Compound & System & Method & Remark & Result \\
\hline
free-standing (001) slab of polar orthorhombic (Pca21) ZrO$_2$ with 2 cation layers & polar axis [001], 2 H$_2$O added to each side of the 27 Å² surface cell, positive and negative refer to the as-cut polarization & HSE06 on r²SCAN+rVV10 geometries & not checked against measurements; the film left that phase as it relaxed, and what it became depends on the search & excess energy per surface area (mean of both faces, relative to the crystal and free H2O at 0 K) -0.122 J/m²; energy relative to the bulk monoclinic (P21/c) phase and free H2O at 0 K -39.0 meV per cation \\
free-standing (111) slab of polar orthorhombic (Pca21) Hf$_{0.5}$Zr$_{0.5}$O$_2$ with 5 cation layers & c is the polar axis, cation planes alternate between Hf and Zr, per 1×2 cell of 91 Å²: 3 × F⁻ addition on the positive surface, 3 × O-to-F exchange on the negative surface & one-shot HSE06 on r²SCAN+rVV10 orbitals and geometries & not checked against measurements; includes the effect of the field from its faces' net charge & excess energy per surface area (mean of both faces, relative to the crystal and free HF and H2O at 0 K) 0.628 J/m²; energy relative to the bulk monoclinic (P21/c) phase and free HF and H2O at 0 K 243.9 meV per cation; energy change from the bare film (per pair of charges put on the faces, taking up HF and giving off H2O, negative if favorable) -2.522 eV \\
substrate-free HfO$_2$ film 2 cation layers thick, cut parallel to the (100) plane of the non-polar Pbcn crystal & 4.9 x 5.7 x 5.2 Å reference cell for hkl, uncovered surfaces & HSE06 on r²SCAN+rVV10 geometries & not checked against measurements; the film left that phase as it relaxed, and what it became depends on the search & excess energy per surface area (mean of both faces, relative to the crystal) 1.244 J/m²; energy relative to the bulk monoclinic (P21/c) phase 1218.6 meV per cation; magnitude of the difference between its faces' vacuum levels 0.00 eV \\